Q: What does r²SCAN with HSE06 band edges give for Mn on C's site in 3C-SiC [F-43m] (remark: such peaks were too low in GaN; this method missed its lab check on levels)?
A: The Eem (radiative h⁺ capture, initial charge +1) is 0.76 eV.

Task: estimate the r²SCAN with HSE06 band edges + a polaron self-interaction correction result for substitutional potassium on the gallium site in beta-Ga2O3 (4i Wyckoff site, 6 O neighbours, mean distance 2.00 Å) (remark: a lower state may be missing; such peaks were too low in GaN).
Answer: photoluminescence peak energy for radiative recombination of a conduction-band electron with the defect in charge state -1 1.01 eV